Computed values

## Ti2PtAl3 in Cmmm, (010) surface, 12.0 Å film
HSE results
N(E) within ~0.2 eV of EF: 0.444 states/eV per atom

## CoNiAs in F-43m, (110) surface, 5.7 Å film
LDA results
N(E) within ~0.2 eV of EF: 0.660 states/eV per atom

## Ba3Al2GeSi in Imm2, (010) surface, 12.5 Å film
HSE results
N(E) within ~0.2 eV of EF: 0.481 states/eV per atom

## SnNiPdZr in F-43m
r2SCAN-L results
N(E) within ~0.2 eV of EF: 0.508 states/eV per atom
mean magnitude of the group velocity on the Fermi surface: 4.126 10⁵ m/s

## Au9Ti(010) surface in C2/m, 4.0-Å-thick slab
HSEsol results
remark: doubtful
N(E) within ~0.2 eV of EF: 0.308 states/eV per atom

## IrMn2N in P-6m2
LDA results
N(E) within ~0.2 eV of EF: 1.026 states/eV per atom
mean magnitude of the group velocity on the Fermi surface: 2.994 10⁵ m/s

## Sn7In6(10-11) surface in R-3m, 10.9-Å-thick slab
GGA-PBEsol results
N(E) within ~0.2 eV of EF: 0.531 states/eV per atom

## ScMgS2 in R-3m
GGA-PBEsol results
N(E) within ~0.2 eV of EF: 0.416 states/eV per atom
mean magnitude of the group velocity on the Fermi surface: 4.696 10⁵ m/s
Hill shear modulus: 57.35 GPa
E_VRH: 142.1 GPa
elastic constant C11: 165.4 GPa
elastic constant C12: 48.71 GPa

## B1 gallium monophosphide(001) surface, 7.6-Å-thick slab
GGA-PBEsol results
N(E) within ~0.2 eV of EF: 0.542 states/eV per atom

## TiTa2HfSe8 in Cm, two-dimensional (2D) nanosheet, 2-layer
HSE06+D3(BJ) results
N(E) within ~0.2 eV of EF: 0.340 states/eV per atom

## HfTi2VSe8 in P2/m, sheet, 1 layer
rVV10 results
N(E) within ~0.2 eV of EF: 0.435 states/eV per atom
spin polarisation in the vicinity of the Fermi level: 76.58 %
largest single-site spin moment (m_max): 1.216 μB

## AuSn, (110) slab, ~15 Å thick
LDA results
N(E) within ~0.2 eV of EF: 0.434 states/eV per atom

## Pd4CaP2(001) surface in P42/mnm, 9.2-Å-thick slab
GGA-PBEsol results
N(E) within ~0.2 eV of EF: 0.572 states/eV per atom

## Y6Zn5Al in Cmmm, (010) surface, 15.0 Å film
GGA-PBEsol results
N(E) within ~0.2 eV of EF: 0.888 states/eV per atom

## trinickel carbide(11-20) surface in P6322, 9.0-Å-thick slab
r2SCAN+rVV10 results
N(E) within ~0.2 eV of EF: 0.675 states/eV per atom

## InLa, (110) slab, approximately 14 Å thick, with Cd on the outermost In sites
GGA-PBEsol results
N(E) within ~0.2 eV of EF: 1.045 states/eV per atom